DFT results

formula & space group & system & theory & remark & isotropic ¹¹⁵In hyperfine coupling a [MHz] & axial ¹¹⁵In hyperfine coupling b (A∥ = a + 2b) [MHz] \\
\hline
bixbyite In$_{2}$O$_{3}$ & Ia$\bar{3}$, cubic & N substitutional on O, charge +3, spin 1, about C1 symmetry, nucleus: In with 5 O at 2.09 to 2.17 Å, 2.58 Å from the atom with the most spin & r²SCAN on HSE06 geometries & the isotropic part lacks core polarization & -31.6 & 4.29 \\